DFT results

According to DFT-r2SCAN, vanadium trialuminide (I4/mmm) (D022 structure, in tension along [110], other stresses relaxed) has a ΔV/V_0 at 15% tensile strain of 11.0 %, a ΔV/V_0 at 17.5% tensile strain of 12.5 %, a ΔV/V_0 at 20% tensile strain of 13.8 % and a ΔV/V_0 at 22.5% tensile strain of 14.6 %.

According to DFT-r2SCAN, hafnium metal (P6_3/mmc) (in tension along [10-10], other stresses relaxed) (remark: past the first instability in r2SCAN) has a ΔV/V_0 at 7.5% tensile strain of 3.2 %, a ΔV/V_0 at 10% tensile strain of 3.9 %, a ΔV/V_0 at 12.5% tensile strain of 4.4 %, a ΔV/V_0 at 15% tensile strain of 4.9 %, a ΔV/V_0 at 17.5% tensile strain of 5.5 % and a ΔV/V_0 at 20% tensile strain of 6.1 %.

According to DFT-r2SCAN, tungsten monocarbide (P-6m2) (WC-type structure, in tension along [10-11], other stresses relaxed) has a ΔV/V_0 at 1% tensile strain of 0.6 %, a ΔV/V_0 at 2.5% tensile strain of 1.5 %, a ΔV/V_0 at 5% tensile strain of 3.0 %, a ΔV/V_0 at 7.5% tensile strain of 4.5 %, a ΔV/V_0 at 10% tensile strain of 5.9 % and a ΔV/V_0 at 12.5% tensile strain of 7.2 %.

According to DFT-r2SCAN, barium zirconium oxide (Pm-3m) (cubic perovskite structure, in tension along [100], other stresses relaxed) (remark: past the first instability in r2SCAN) has a ΔV/V_0 at 5% tensile strain of 3.0 %, a ΔV/V_0 at 7.5% tensile strain of 4.5 %, a ΔV/V_0 at 10% tensile strain of 6.1 %, a ΔV/V_0 at 12.5% tensile strain of 7.8 %, a ΔV/V_0 at 15% tensile strain of 9.5 % and a ΔV/V_0 at 17.5% tensile strain of 11.2 %.

According to DFT-r2SCAN, TiO2 (I41/amd) (anatase structure, in tension along [100], other stresses relaxed) (remark: past the first instability in r2SCAN) has a ΔV/V_0 at 20% tensile strain of 12.9 %, a ΔV/V_0 at 22.5% tensile strain of 15.0 %, a ΔV/V_0 at 25% tensile strain of 17.3 % and a ΔV/V_0 at 27.5% tensile strain of 19.6 %.

According to DFT-r2SCAN, an ordered alloy with Al substituting for 1 of 16 Ge atoms in germanium (Fd-3m) (neutral Ge15Al cell of symmetry F-43m, in tension along [111], other stresses relaxed) has a ΔV/V_0 at 1% tensile strain of 0.5 %, a ΔV/V_0 at 2.5% tensile strain of 1.4 %, a ΔV/V_0 at 5% tensile strain of 3.1 %, a ΔV/V_0 at 7.5% tensile strain of 4.9 %, a ΔV/V_0 at 10% tensile strain of 6.9 % and a ΔV/V_0 at 12.5% tensile strain of 8.8 %.

According to DFT-r2SCAN, cobalt monosilicide (P2_13) (B20 structure, in shear on (001) along [110], other stresses relaxed) has a relative volume change at 1.4% shear strain of 0.0 %, a relative volume change at 3.5% shear strain of 0.1 %, a relative volume change at 7% shear strain of 0.3 %, a relative volume change at 10.5% shear strain of 0.6 %, a relative volume change at 14% shear strain of 1.0 % and a relative volume change at 17.5% shear strain of 1.5 %.

At the DFT-r2SCAN level, iridium(IV) oxide (P4_2/mnm) (rutile-type structure, in tension along [110], other stresses relaxed) shows a ΔV/V_0 at 1% tensile strain of 0.7 %, a ΔV/V_0 at 2.5% tensile strain of 1.7 %, a ΔV/V_0 at 5% tensile strain of 3.4 %, a ΔV/V_0 at 7.5% tensile strain of 5.1 %, a ΔV/V_0 at 10% tensile strain of 6.9 % and a ΔV/V_0 at 12.5% tensile strain of 8.7 %.